First-principles data

Compound	Symmetry	System	Functional	Result
CsSnIBr2	P4/mbm	-	r2SCAN+rVV10	lowest optical phonon frequency -22 cm-1; frequency of the highest optical mode at the Γ point (LO–TO splitting included) 152 cm-1
NbHgS2	P-6m2	wavelength: 633, thickness: 10	r2SCAN, from the optical spectrum	Drude plasma frequency 3.59 eV